PET-OMat-S (machine-learned potential) run on hexagonal YMn2Al3 (P6/mmm, No. 191) finished: volume = 17.3 Å³/atom
DFT (PBEsol) run on rhombohedral HfZr4C2P3 (R-3m, No. 166) finished: calculated band gap = 0.00 eV